DFT results

[Tersoff (force field)] 6H-carborundum, initial structure: P63mc, variant 2: energy relative to the P3m1 structure = -408.9 meV/atom